Calculated properties

- Al6CuCo in No. 187: PET-OMat-S (machine-learned potential) average volume per atom 14.9 Å³/atom